formula  system  method  remark  harmonic O-H stretch wavenumber [cm-1]  O-H bond length [Å]  Bader charge of H [e]
interstitial H in amorphous In-W-Zn oxide (In:W:Zn = 3:1:2)  charge +1, as a hydroxyl whose O is bonded to Zn at 2.04 Å, W at 2.31 Å, In at 2.42 Å, with the next O 1.74 Å from H  r2SCAN meta-GGA  a learned potential made the glass; this method's wavenumbers just missed their lab check  3470  0.975  0.57
hydrogen interstitial (H_i) in amorphous Sn-Zn oxide with Sn:Zn = 1:1  charge +1, as a hydroxyl whose O is bonded to Zn at 1.91 Å, Zn at 1.99 Å, Zn at 2.11 Å, with the next O 1.59 Å from H  r2SCAN meta-GGA  a learned potential made the glass; this method's wavenumbers just missed their lab check  3023  0.999  0.63
hydrogen interstitial (H_i) in amorphous In-Al oxide with In:Al = 2:1  charge +1, as a hydroxyl whose O is bonded to In at 2.25 Å, In at 2.29 Å, In at 2.41 Å, with the next O 2.54 Å from H  r2SCAN meta-GGA  a learned potential made the glass; this method's wavenumbers just missed their lab check  3616  0.975  0.58
a-SnO$_{2}$ with interstitial H  charge -1, as a hydroxyl whose O is bonded to Sn at 2.03 Å, Sn at 2.26 Å, with the next O 1.76 Å from H  r2SCAN meta-GGA  a learned potential made the glass; this method's wavenumbers just missed their lab check  3260  0.989  0.62
hydrogen interstitial (H_i) in amorphous Ga-Sn oxide with Ga:Sn = 1:1  charge +1, as a hydroxyl whose O is bonded to Sn at 2.09 Å, Sn at 2.17 Å, Ga at 2.25 Å, with the next O 1.68 Å from H  r2SCAN meta-GGA  a learned potential made the glass; this method's wavenumbers just missed their lab check  3093  0.997  0.64
interstitial H in amorphous In-Al-Zn oxide (In:Al:Zn = 3:1:2)  charge -1, as a hydroxyl whose O is bonded to Al at 1.78 Å, In at 2.18 Å, with the next O 1.67 Å from H  r2SCAN meta-GGA  a learned potential made the glass; this method's wavenumbers just missed their lab check  3032  0.999  0.60
hydrogen interstitial (H_i) in amorphous In-Hf oxide with In:Hf = 5:1  charge +1, as a hydroxyl whose O is bonded to Hf at 2.18 Å, In at 2.21 Å, In at 2.34 Å, with the next O 1.54 Å from H  r2SCAN meta-GGA  a learned potential made the glass; this method's wavenumbers just missed their lab check  2762  1.014  0.60
H_i in a-In-Si-Zn-O (In:Si:Zn = 3:1:2)  charge +1, as a hydroxyl whose O is bonded to Zn at 2.06 Å, In at 2.09 Å, with the next O 1.82 Å from H  r2SCAN meta-GGA  a learned potential made the glass; this method's wavenumbers just missed their lab check  3566  0.972  0.58